DFT results

When Ge diffusing by the vacancy mechanism in hexagonal AlTa2C in P63/mmc, no. 194 (substitutional on the Al site, paired with V_Al) is calculated with r2SCAN meta-GGA, the magnetic moment of Ge in the lowest-energy state is 0 Bohr magnetons, the ground-state relaxation volume is -2.8 Å^3, the shortest Ge-Ta distance in the lowest-energy state is 2.74 Å and the shortest Ge-Al distance in the lowest-energy state is 3.01 Å.